r2SCAN+rVV10 predicts that an unsupported 5-cation-layer (111) slab cleaved from ferroelectric o-ZrO2 (Pca21) (P_s along c, 1 × (OH⁻ on the + face, H⁺ on the − face) adsorbed per cell of area 46 Å²) (remark: not checked against measurements) has an effective co-ordination number of cation layer 1, counting inwards from the face with positive bound polarisation charge of 6.0, an effective co-ordination number of cation layer 2, counting inwards from the face with positive bound polarisation charge of 6.7, an effective co-ordination number of cation layer 3, counting inwards from the face with positive bound polarisation charge of 6.8, an effective co-ordination number of cation layer 4, counting inwards from the face with positive bound polarisation charge of 6.7 and an effective co-ordination number of cation layer 5, counting inwards from the face with positive bound polarisation charge of 5.8.

r2SCAN+rVV10 gives a free-standing (112) film of 8 cation layers cut from tetragonal (P42/nmc) Hf0.5Zr0.5O2 (indexed on a 3.6 × 3.6 × 5.2 Å cell, Hf and Zr in alternate planes, with 1 × (3 O replaced by 2 N) on each face per 37 Å² cell) (remark: not checked against measurements; it may have no barrier to the lower form; only metastable) an eff. coordination no., cation layer 1 from the higher-vacuum-level side of 4.8, an eff. coordination no., cation layer 2 from the higher-vacuum-level side of 6.4, an eff. coordination no., cation layer 3 from the higher-vacuum-level side of 6.7, an eff. coordination no., cation layer 4 from the higher-vacuum-level side of 6.2, an eff. coordination no., cation layer 5 from the higher-vacuum-level side of 6.2 and an eff. coordination no., cation layer 6 from the higher-vacuum-level side of 6.9.

r2SCAN+rVV10 predicts that a free-standing (001) film of 4 cation layers cut from polar orthorhombic (Pca21) HfO2 (polar axis c, with 1 × (OH⁻ added on the positive face and H⁺ added on the negative face) per 26 Å² cell) (remark: not checked against measurements) has an effective co-ordination number of cation layer 1, counting inwards from the face with positive bound polarisation charge of 5.5, an effective co-ordination number of cation layer 2, counting inwards from the face with positive bound polarisation charge of 6.8, an effective co-ordination number of cation layer 3, counting inwards from the face with positive bound polarisation charge of 6.6 and an effective co-ordination number of cation layer 4, counting inwards from the face with positive bound polarisation charge of 5.8.